First-principles data

In the lab, NaCl (Fm-3m) shows a band gap of 8.5 eV (NaCl structure, approximate value). rocksalt NaCl was studied in GW (G₀W₀@LDA), where its calculated Eg^dir equals 7.900 eV. Within mBJ, trigonal ordered MgS₀.₅Te₀.₅ [#156] is found to have a calculated Eg^dir of 2.690 eV. Within GGA-PBEsol, ZrSiC2 [P3m1] is found to have a calculated Eg^dir of 1.151 eV. An isolated sheet of Ca1 Cd1 Cl4 (-1.5% in-plane uniaxial strain perpendicular to the shortest lattice vector) was studied in GGA-PBE, where its calculated Eg^dir equals 4.141 eV.